DFT results

Compound	Space group	Theory	Result
La8P3Se4S	R-3m	r2SCAN+rVV10	barycentre of the filled part of the Se 4p band referenced to the Fermi energy -4.16 eV; 3p orbital population per S atom (occupied states) 4.5; barycentre of the filled part of the S 3p band referenced to the Fermi energy -4.54 eV
Bi3In4S10	P-1	r2SCAN meta-GGA	elastic shear modulus 23.4 GPa; Young's modulus (Y) 60.1 GPa; ν 0.29; crystallographic density D_x 5.85 g/cm3; bulk modulus B 46.2 GPa; A^U 0.97
NaFe3(SO4)2(OH)6	C2	r2SCAN+U	44 component of the elastic stiffness tensor in Voigt notation 50.2 GPa; 55 component of the elastic stiffness tensor in Voigt notation 37.6 GPa; 66 component of the elastic stiffness tensor in Voigt notation 37.9 GPa; 15 component of the elastic stiffness tensor in Voigt notation 12.7 GPa; 25 component of the elastic stiffness tensor in Voigt notation 3.5 GPa; 35 component of the elastic stiffness tensor in Voigt notation 13.8 GPa
HoNiGa2	Cmcm	r2SCAN meta-GGA	elastic shear modulus 57.7 GPa; Young's modulus (Y) 146 GPa; ν 0.27; crystallographic density D_x 8.99 g/cm3; bulk modulus B 102 GPa; A^U 0.77
Zr2Pt2In	P4/mbm	r2SCAN meta-GGA	formation enthalpy -1.0 eV/atom
LaPaPt2Ge2	P-3m1	r2SCAN meta-GGA	optical absorption per unit volume of a small spherical particle in water between 400 and 700 nm 12 μm²/μm³; optical absorption per unit volume of a small spherical particle in water between 700 and 1350 nm 6.0 μm²/μm³
La2Ir3ZnAl4	P-4m2	r2SCAN meta-GGA	5d orbital population per La atom (occupied states) 2.1; barycentre of the filled part of the La 5d band referenced to the Fermi energy -2.76 eV; 4f orbital population per La atom (occupied states) 0.2; barycentre of the filled part of the La 4f band referenced to the Fermi energy -1.94 eV; 5d orbital population per Ir atom (occupied states) 8.2; barycentre of the filled part of the Ir 5d band referenced to the Fermi energy -2.76 eV
Rh2CuSn	P4/mmm	r2SCAN meta-GGA	ε_2 at 3 eV excluding the intraband (Drude) term 13; ε_2 at 5 eV excluding the intraband (Drude) term 6.6